First-principles data

Q: What does r²SCAN give for manganese iridium fluoride (MnIrF6) (R-3, rhombohedral)?
A: The calculated density is 6.01 g/cc and the DOS at the Fermi level is 0.47 per eV per atom.

Task: estimate the GGA-PBE result for scandium chromium nitride (ScCrN2) (R-3m, rhombohedral).
Answer: calculated density 5.21 g/cc, energy relative to competing phases -10 meV per atom and crystal binding energy relative to isolated atoms 5.92 eV/atom

Q: What does r²SCAN give for OsAsTe (P2_1/c, monoclinic)?
A: The calculated density is 10.82 g/cc, the energy relative to competing phases is -60 meV per atom and the crystal binding energy relative to isolated atoms is 4.69 eV/atom.
Experimentally, it has a density of 10.99 g/cm³ (arsenopyrite type, 298 K, X-ray density).

Q: What does r²SCAN give for intermetallic Zr2Cu2Be15 (R-3m, rhombohedral)?
A: The calculated density is 3.97 g/cc, the energy relative to competing phases is -11 meV per atom, the crystal binding energy relative to isolated atoms is 4.26 eV/atom and the DOS at the Fermi level is 0.21 per eV per atom.

Task: estimate the r²SCAN result for intermetallic Ta3W2 (I4/mmm, tetragonal).
Answer: calculated density 17.71 g/cc, energy relative to competing phases 4 meV per atom and DOS at the Fermi level 0.87 per eV per atom

Q: What does r2SCAN+rVV10 give for iron(II) iodide (P4_2/nmc, tetragonal)?
A: The calculated density is 4.76 g/cc, the energy relative to competing phases is 61 meV per atom and the crystal binding energy relative to isolated atoms is 2.90 eV/atom.
In the lab, FeI2 (P-3m1) shows a density of 5.32 g/cm³ and a cohesive energy of 2.47 eV per atom (heats of formation).

Q: What does r²SCAN give for Ti2Ni9Si (R-3m)?
A: The calculated density is 8.16 g/cc, the energy relative to competing phases is 51 meV per atom, the crystal binding energy relative to isolated atoms is 5.06 eV/atom and the DOS at the Fermi level is 0.29 per eV per atom.

Q: What does r2SCAN+U give for CoSbO4 (P2_12_12, orthorhombic)?
A: The calculated density is 6.33 g/cc.

Q: What does r²SCAN give for cerium palladium antimonide (CePd6Sb) (Fm-3m, cubic)?
A: The calculated density is 11.04 g/cc, the energy relative to competing phases is 52 meV per atom and the crystal binding energy relative to isolated atoms is 4.46 eV/atom.

Q: What does r²SCAN give for LiTlO2 (R-3m)?
A: The calculated density is 8.49 g/cc and the crystal binding energy relative to isolated atoms is 3.57 eV/atom.

Q: What does r2SCAN+rVV10 give for GdTeCl (Pmmn, orthorhombic)?
A: The calculated density is 5.26 g/cc, the energy relative to competing phases is 61 meV per atom and the crystal binding energy relative to isolated atoms is 4.75 eV/atom.

Q: What does r2SCAN+D4 give for Hg2As3I (C2/c, monoclinic)?
A: The calculated density is 7.73 g/cc and the energy relative to competing phases is 5 meV per atom.

Q: What does r2SCAN+rVV10 give for sodium lithium beryllium arsenide (Na2LiBe3As3) (P-6m2, hexagonal)?
A: The calculated density is 3.17 g/cc, the energy relative to competing phases is 33 meV per atom and the crystal binding energy relative to isolated atoms is 3.26 eV/atom.

Task: estimate the r2SCAN+U result for K3CrBr5F (Pm).
Answer: calculated density 3.30 g/cc and energy relative to competing phases 44 meV per atom

Task: estimate the r2SCAN+U result for BaYCo2O5 (P4/mmm).
Answer: calculated density 6.21 g/cc and DOS at the Fermi level 0.10 per eV per atom

Q: What does r²SCAN give for intermetallic Ti2Cu4Sn3 (P3m1, trigonal)?
A: The calculated density is 7.31 g/cc, the energy relative to competing phases is 96 meV per atom, the crystal binding energy relative to isolated atoms is 3.93 eV/atom and the DOS at the Fermi level is 0.53 per eV per atom.